2H-tungsten diselenide [P6<sub>3</sub>/mmc] by HSE06+SOC -> Seebeck coefficient S of the undoped material at 900 K -104 μV/K